Simulation summary

[r²SCAN+rVV10] SnRb4Cl6 [R-3c]: ρ = 3.14 g/cm^3, E_compound − E_competing phases = 16 meV/atom, cohesive energy per atom = 3.34 eV per atom
[r²SCAN+U] NiPbSr3O6 [R-3c]: ρ = 6.70 g/cm^3, E_compound − E_competing phases = -7 meV/atom
[r²SCAN+U] MnBO3 [P21/c]: ρ = 4.15 g/cm^3, E_compound − E_competing phases = 9 meV/atom
[r2SCAN] PuRbO4 [P4/mmm]: ρ = 6.01 g/cm^3, cohesive energy per atom = 4.91 eV per atom
[r2SCAN] LaHfF7 [P21/m]: ρ = 6.39 g/cm^3, E_compound − E_competing phases = 11 meV/atom, cohesive energy per atom = 6.08 eV per atom
[r2SCAN] RbSbS2 [R-3m]: ρ = 4.08 g/cm^3, E_compound − E_competing phases = 104 meV/atom, cohesive energy per atom = 3.06 eV per atom
[r2SCAN] Ga2AuPd2Sr [Cmmm]: ρ = 9.19 g/cm^3, E_compound − E_competing phases = 1 meV/atom, density of states at the Fermi level = 0.34 per eV per atom
[r2SCAN] SnIn5Ni2 [P-4m2]: ρ = 7.78 g/cm^3, E_compound − E_competing phases = 18 meV/atom, cohesive energy per atom = 3.21 eV per atom, density of states at the Fermi level = 0.41 per eV per atom
[r2SCAN] GaIrCoFe [F-43m]: ρ = 12.22 g/cm^3, E_compound − E_competing phases = -26 meV/atom, cohesive energy per atom = 5.20 eV per atom, density of states at the Fermi level = 0.17 per eV per atom
[r2SCAN] InMg2Li [Fm-3m]: ρ = 3.44 g/cm^3, E_compound − E_competing phases = 8 meV/atom, cohesive energy per atom = 2.06 eV per atom, density of states at the Fermi level = 0.25 per eV per atom
[r2SCAN] YGaGeO5 [Pbam], no spin: ρ = 5.90 g/cm^3, cohesive energy per atom = 5.76 eV per atom
[r2SCAN] VCo2O5 [P-1]: ρ = 5.46 g/cm^3, E_compound − E_competing phases = 55 meV/atom, cohesive energy per atom = 5.34 eV per atom